Calculated properties

| Crystal | Symmetry | System | Theory | Mean U_LR (r2SCAN) [eV] | Average metal–ligand intersite Hubbard V from linear response (r2SCAN) [eV] |
|---|---|---|---|---|---|
| CrFO | Pmn2_1 | element: Cr | r2SCAN+U+V | 5.93 | 1.18 |
| Co3Cs2S4 | Ibam | element: Co | r2SCAN+U+V | 5.54 | 0.25 |
| scandium(III) telluride | Fddd | element: Sc | r2SCAN+U+V | 4.22 | 0.25 |
| cesium hexafluorocobaltate(IV) | Fm-3m | element: Co | r2SCAN+U+V | 5.47 | 1.65 |
| MnFeF6 | C2/c | element: Mn | r2SCAN+U+V | 6.11 | 1.52 |
| Fe5F14 | Cmmm | element: Fe | r2SCAN+U+V | 5.18 | 1.35 |
| goethite (ferric oxyhydroxide) | Pnma | - | r2SCAN+U+V | 5.22 | 0.91 |
| Cl5CoW | C2/m | element: W | r2SCAN+U+V | 2.88 | 0.20 |
| CoMnF4 | Cmmm | element: Mn | r2SCAN+U+V | 4.70 | 1.09 |